{"compound": "t-phase (P42/nmc) ZrO2 with Gd and Ti dopants on 6.25% and 3.12% of the cation sites and compensating vacancies on 1.56% of the O sublattice", "system": "zero stress, one Zr29Gd2TiO63 special quasirandom structure (SQS)", "method": "DFT-LDA", "remark": "the same calculation in r2SCAN+rVV10 missed its lab check", "energy relative to the polar orthorhombic Pca2_1 phase [meV per formula unit]": -33.0}
{"compound": "orthorhombic antipolar Hf0.5Zr0.5O2 (space group No. 61, Pbca) containing aluminum on 6.25% and tantalum on 6.25% of its cation sites", "system": "zero stress, one Hf14Zr14Al2Ta2O64 special quasirandom structure (SQS)", "method": "DFT (PBEsol)", "remark": "not checked against measurements", "energy relative to the polar orthorhombic Pca2_1 phase [meV per formula unit]": 4.2}
{"compound": "t-phase (P42/nmc) HfO2 with V dopants on 12.5% and compensating vacancies on 3.12% of the cation sublattice", "system": "zero stress, one Hf27V4O64 special quasirandom structure (SQS)", "method": "r2SCAN+rVV10", "remark": "this method missed its lab check; the tetragonal cell is distorted, and is tetragonal only on average", "energy relative to the polar orthorhombic Pca2_1 phase [meV per formula unit]": -15.2}
{"compound": "Lu/Ta co-substituted HfO2 (monoclinic, P21/c) with cation fractions of 6.25% and 6.25%, respectively", "system": "zero stress, one Hf28Lu2Ta2O64 special quasirandom structure (SQS)", "method": "DFT (r2SCAN)", "remark": "not checked against measurements", "energy relative to the polar orthorhombic Pca2_1 phase [meV per formula unit]": -57.2}
{"compound": "Gd-doped antipolar orthorhombic Pbca HfO2 with 6.25% Gd on the cation sites and 1.56% charge-compensating O vacancies on the O sites", "system": "zero stress, one Hf30Gd2O63 special quasirandom structure (SQS)", "method": "DFT (PBEsol)", "remark": "not checked against measurements", "energy relative to the polar orthorhombic Pca2_1 phase [meV per formula unit]": -11.1}
{"compound": "m-HfO2 (space group P21/c) with substitutional Gd at 6.25% and Ce at 3.12% of cation sites plus charge-compensating vacancies at 1.56% of O sites", "system": "zero stress, one Hf29Gd2CeO63 special quasirandom structure (SQS)", "method": "DFT-LDA", "remark": "not checked against measurements", "energy relative to the polar orthorhombic Pca2_1 phase [meV per formula unit]": -24.3}
{"compound": "monoclinic (P21/c) ZrO2 with La on 3.12% of the cation sites and Nb on 3.12% of the cation sites", "system": "stress-free, one quasi-random Zr30LaNbO64 cell", "method": "DFT (PBEsol)", "remark": "not checked against measurements", "energy relative to the polar orthorhombic Pca2_1 phase [meV per formula unit]": -43.4}
{"compound": "t-phase (P42/nmc) HfO2 with Al and Ge dopants on 12.5% and 6.25% of the cation sites and compensating vacancies on 3.12% of the O sublattice", "system": "zero stress, one Hf26Al4Ge2O62 special quasirandom structure (SQS)", "method": "HSE06 on r2SCAN+rVV10 geometries", "remark": "the same calculation in r2SCAN+rVV10 missed its lab check; the polar phase is strongly distorted; the tetragonal cell is distorted, and is tetragonal only on average", "energy relative to the polar orthorhombic Pca2_1 phase [meV per formula unit]": -80.3}
{"compound": "Lu-doped antipolar orthorhombic Pbca Hf0.5Zr0.5O2 with 6.25% Lu on the cation sites and 1.56% charge-compensating O vacancies on the O sites", "system": "zero stress, one Hf15Zr15Lu2O63 special quasirandom structure (SQS)", "method": "DFT (PBEsol)", "remark": "not checked against measurements", "energy relative to the polar orthorhombic Pca2_1 phase [meV per formula unit]": -10.8}
{"compound": "tetragonal P42/nmc phase of HfO2 in which zirconium replaces 75% of the cations and fills consecutive cation planes normal to the polar phase's a axis one at a time", "system": "Zr24Hf8O64 cell at its equilibrium lattice parameters", "method": "DFT (PBEsol)", "remark": "the same calculation in r2SCAN+rVV10 missed its lab check", "energy relative to the polar orthorhombic Pca2_1 phase [meV per formula unit]": 38.4}
{"compound": "tetragonal (P42/nmc) ZrO2:Nb,N with Nb at a cation-site fraction of 3.12% and N at an anion-site fraction of 1.56%", "system": "zero stress, one Zr31NbO63N special quasirandom structure (SQS)", "method": "HSE06 on r2SCAN+rVV10 geometries", "remark": "the same calculation in r2SCAN+rVV10 missed its lab check", "energy relative to the polar orthorhombic Pca2_1 phase [meV per formula unit]": 28.9}
{"compound": "tetragonal (P42/nmc) Hf0.5Zr0.5O2:La,F with La at a cation-site fraction of 12.5% and F at an anion-site fraction of 6.25%", "system": "zero stress, one Hf14Zr14La4O60F4 special quasirandom structure (SQS)", "method": "HSE06 on r2SCAN+rVV10 geometries", "remark": "the same calculation in r2SCAN+rVV10 missed its lab check; the tetragonal cell is distorted, and is tetragonal only on average", "energy relative to the polar orthorhombic Pca2_1 phase [meV per formula unit]": 13.5}
{"compound": "Ti-doped Pbcn HfO2 (25 cat.% Ti)", "system": "zero stress, one Hf24Ti8O64 special quasirandom structure (SQS)", "method": "DFT-LDA", "remark": "not checked against measurements", "energy relative to the polar orthorhombic Pca2_1 phase [meV per formula unit]": 45.1}
{"compound": "Ga-doped antipolar orthorhombic Pbca HfO2 with 18.8% Ga on the cation sites and 4.69% charge-compensating O vacancies on the O sites", "system": "zero stress, one Hf26Ga6O61 special quasirandom structure (SQS)", "method": "DFT (PBEsol)", "remark": "not checked against measurements", "energy relative to the polar orthorhombic Pca2_1 phase [meV per formula unit]": -7.8}
{"compound": "orthorhombic antipolar HfO2 (space group No. 61, Pbca) containing lanthanum on 12.5% and niobium on 12.5% of its cation sites", "system": "zero stress, one Hf24La4Nb4O64 special quasirandom structure (SQS)", "method": "DFT-LDA", "remark": "not checked against measurements", "energy relative to the polar orthorhombic Pca2_1 phase [meV per formula unit]": -6.5}
{"compound": "antipolar orthorhombic Pbca ZrO2 with 1.56% uncompensated O vacancies on the O sites", "system": "Zr32O63 cell at its equilibrium lattice parameters", "method": "DFT (PBEsol)", "remark": "not checked against measurements", "energy relative to the polar orthorhombic Pca2_1 phase [meV per formula unit]": -12.7}
{"compound": "t-phase (P42/nmc) HfO2 with Y and Ge dopants on 12.5% and 6.25% of the cation sites and compensating vacancies on 3.12% of the O sublattice", "system": "zero stress, one Hf26Y4Ge2O62 special quasirandom structure (SQS)", "method": "HSE06 on r2SCAN+rVV10 geometries", "remark": "the same calculation in r2SCAN+rVV10 missed its lab check; the tetragonal cell is distorted, and is tetragonal only on average", "energy relative to the polar orthorhombic Pca2_1 phase [meV per formula unit]": -32.6}
{"compound": "Te-doped Pbcn HfO2 (3.12 cat.% Te)", "system": "zero stress, one Hf31TeO64 special quasirandom structure (SQS)", "method": "DFT (PBEsol)", "remark": "not checked against measurements", "energy relative to the polar orthorhombic Pca2_1 phase [meV per formula unit]": 63.9}
{"compound": "B-doped antipolar orthorhombic Pbca ZrO2 with 6.25% B on the cation sites and 1.56% charge-compensating O vacancies on the O sites", "system": "zero stress, one Zr30B2O63 special quasirandom structure (SQS)", "method": "r2SCAN+rVV10", "remark": "not checked against measurements", "energy relative to the polar orthorhombic Pca2_1 phase [meV per formula unit]": -6.4}
{"compound": "t-phase (P42/nmc) Hf0.5Zr0.5O2 with Y and Ti dopants on 12.5% and 6.25% of the cation sites and compensating vacancies on 3.12% of the O sublattice", "system": "zero stress, one Hf13Zr13Y4Ti2O62 special quasirandom structure (SQS)", "method": "HSE06 on r2SCAN+rVV10 geometries", "remark": "the same calculation in r2SCAN+rVV10 missed its lab check; the tetragonal cell is distorted, and is tetragonal only on average", "energy relative to the polar orthorhombic Pca2_1 phase [meV per formula unit]": -23.8}
{"compound": "ZrO2 in the tetragonal P42/nmc structure with Ba replacing 6.25% of the cations, charge-balanced by vacancies on 3.12% of the O sites", "system": "zero stress, one Zr30Ba2O62 special quasirandom structure (SQS)", "method": "DFT (PBEsol)", "remark": "the same calculation in r2SCAN+rVV10 missed its lab check; the tetragonal cell is distorted, and is tetragonal only on average", "energy relative to the polar orthorhombic Pca2_1 phase [meV per formula unit]": -11.6}
{"compound": "Ti-doped Pbcn HfO2 (6.25 cat.% Ti)", "system": "zero stress, one Hf30Ti2O64 special quasirandom structure (SQS)", "method": "r2SCAN+rVV10", "remark": "not checked against measurements", "energy relative to the polar orthorhombic Pca2_1 phase [meV per formula unit]": 44.7}
{"compound": "Hf0.5Zr0.5O2:Al,Ge (antipolar Pbca, Al = 12.5% of cations, Ge = 6.25% of cations, compensating V_O = 3.12% of O sites)", "system": "zero stress, one Hf13Zr13Al4Ge2O62 special quasirandom structure (SQS)", "method": "HSE06 on r2SCAN+rVV10 geometries", "remark": "not checked against measurements; the polar phase is strongly distorted", "energy relative to the polar orthorhombic Pca2_1 phase [meV per formula unit]": 17.9}
{"compound": "monoclinic (P21/c) HfO2 with B on 12.5% of the cation sites and compensating vacancies on 3.12% of the O sites", "system": "stress-free, one quasi-random Hf28B4O62 cell", "method": "DFT (PBEsol)", "remark": "not checked against measurements", "energy relative to the polar orthorhombic Pca2_1 phase [meV per formula unit]": -72.1}
{"compound": "tetragonal (P42/nmc) ZrO2 co-doped with 6.25 at.% Gd and 6.25 at.% Nb (cation basis)", "system": "zero stress, one Zr28Gd2Nb2O64 special quasirandom structure (SQS)", "method": "r2SCAN+rVV10", "remark": "this method missed its lab check", "energy relative to the polar orthorhombic Pca2_1 phase [meV per formula unit]": 7.5}
{"compound": "Hf0.5Zr0.5O2:La,Y (antipolar Pbca, La = 3.12% of cations, Y = 3.12% of cations, compensating V_O = 1.56% of O sites)", "system": "zero stress, one Hf15Zr15LaYO63 special quasirandom structure (SQS)", "method": "DFT-LDA", "remark": "not checked against measurements", "energy relative to the polar orthorhombic Pca2_1 phase [meV per formula unit]": -13.5}
{"compound": "m-Hf0.5Zr0.5O2 (space group P21/c) with substitutional Gd at 6.25% and Ga at 6.25% of cation sites plus charge-compensating vacancies at 3.12% of O sites", "system": "zero stress, one Hf14Zr14Gd2Ga2O62 special quasirandom structure (SQS)", "method": "r2SCAN+rVV10", "remark": "not checked against measurements", "energy relative to the polar orthorhombic Pca2_1 phase [meV per formula unit]": -21.2}
{"compound": "m-HfO2 (space group P21/c) with substitutional Al at 6.25% and Ce at 3.12% of cation sites plus charge-compensating vacancies at 1.56% of O sites", "system": "zero stress, one Hf29Al2CeO63 special quasirandom structure (SQS)", "method": "DFT (r2SCAN)", "remark": "not checked against measurements", "energy relative to the polar orthorhombic Pca2_1 phase [meV per formula unit]": -47.4}
{"compound": "orthorhombic antipolar Hf0.5Zr0.5O2 (space group No. 61, Pbca) containing aluminum on 12.5% and niobium on 12.5% of its cation sites", "system": "zero stress, one Hf12Zr12Al4Nb4O64 special quasirandom structure (SQS)", "method": "DFT (r2SCAN)", "remark": "not checked against measurements", "energy relative to the polar orthorhombic Pca2_1 phase [meV per formula unit]": 36.5}
{"compound": "tetragonal (P42/nmc) HfO2 co-doped with 12.5 at.% In and 12.5 at.% Ta (cation basis)", "system": "zero stress, one Hf24In4Ta4O64 special quasirandom structure (SQS)", "method": "DFT-LDA", "remark": "the same calculation in r2SCAN+rVV10 missed its lab check; the tetragonal cell is distorted, and is tetragonal only on average", "energy relative to the polar orthorhombic Pca2_1 phase [meV per formula unit]": 57.2}
{"compound": "Y-doped antipolar orthorhombic Pbca Hf0.5Zr0.5O2 with 18.8% Y on the cation sites and 4.69% charge-compensating O vacancies on the O sites", "system": "zero stress, one Hf13Zr13Y6O61 special quasirandom structure (SQS)", "method": "DFT (r2SCAN)", "remark": "not checked against measurements; the polar phase is strongly distorted; a more distorted form of the stress-free polar phase is lower; the antipolar phase is strongly distorted; a more distorted form of the stress-free antipolar phase is lower", "energy relative to the polar orthorhombic Pca2_1 phase [meV per formula unit]": -21.7}
{"compound": "antipolar orthorhombic (Pbca) Hf0.5Zr0.5O2 with S on 3.12% of the anion sites", "system": "zero stress, one Hf16Zr16O62S2 special quasirandom structure (SQS)", "method": "r2SCAN+rVV10", "remark": "not checked against measurements", "energy relative to the polar orthorhombic Pca2_1 phase [meV per formula unit]": -21.9}